DFT results

According to r²SCAN, a Ga atom (with a share of the trapped electrons; neighbours O at 1.90, 1.90 and 1.91 Å; nearest metal Ga at 2.46 Å; 1.57 Å from the defect) at an O vacancy (charge 0; the missing O was bonded to 1 In and 2 Ga; nearest metals Ga at 1.3 Å, Ga at 1.6 Å, In at 2.2 Å, In at 3.4 Å and Ga at 3.4 Å) in amorphous In-Ga-Zn oxide (In:Ga:Zn = 1:4:1) (remark: such values missed their lab check; a learned potential made the glass; the sign means little, as η is near 1) has a ⁷¹Ga quadrupolar coupling constant C_Q of 19.1 MHz and an electric-field-gradient (EFG) asymmetry η of 0.88.